First-principles data

| Formula | Functional | log10 of the hole concentration in cm⁻³ | Acceptor ionization energy [eV] | Base-10 logarithm of the equilibrium solubility in cm⁻³ | Supersaturation in energy terms [eV] |
|---|---|---|---|---|---|
| GaAs with Zn impurities at 10^19.4 cm⁻³, grown at 1000 °C under conditions corresponding to 0.5 on a scale from anion-poor (0) to anion-rich (1) | r2SCAN | 19.40 | 0.0222 | 20.75 | -0.802 |